DFT results

Si hopping along O-Si⁴⁺-O at a Si(001)/SiO2 interface, model A (around 1: Si-O-Si 118° and 132°) / r2SCAN (CP2K, relaxed) / defect formation energy relative to the atom in c-Si 4.69 eV / energy difference for the hop (final minus initial) -0.953 eV